At the PBEsol on HSE06 geometries level, Li on C's site in C (Fd-3m) (charge 0, spin 3/2, about C3v symmetry, nucleus: C with 4 C at 1.53 to 1.55 Å, 4.52 Å from the atom with the most spin, mean of 6 alike) shows a carbon-13 contact hyperfine coupling of 7.96 MHz, an axial component b of the carbon-13 hyperfine tensor (A∥ = a + 2b) of 1.71 MHz and a ∫(ρ↑ − ρ↓) dV over the atom's Voronoi cell of 0.037 electrons.
According to r2SCAN on HSE06 geometries, Mo on Si's site in 4H-SiC (P63mc) (4H polytype, charge +1, spin 1/2, on the quasi-cubic site of Si, about Cs symmetry, nucleus: C with 3 Si at 1.89 to 1.91 Å and 1 Mo at 2.01 Å, 2.01 Å from the atom with the most spin) (remark: in a test radical the isotropic part was over 25% off the all-electron value) has a carbon-13 contact hyperfine coupling of -11.3 MHz and an axial component b of the carbon-13 hyperfine tensor (A∥ = a + 2b) of 1.86 MHz.